First-principles data

crystal & system & theory & remark & energy of the highest ZrSe₂ valence state with respect to the vacuum underneath the polar layer [eV] & CB offset of ZrSe₂ measured from the polar layer's CB edge [eV] & E_CBM(ZrSe₂) − E_vac(below the polar layer) [eV] \\
\hline
single ZrSe₂ sheet on a polar monolayer Al₂Se₃ substrate of the α-In₂Se₃ structure type & 1×1 on 1×1 cells, the polar layer strained to fit, the polar layer's dipole away from ZrSe2, which lies on its sixfold side & rev-vdW-DF2 with spin-orbit coupling & not checked against measurements & -3.817 & -0.376 & -3.581 \\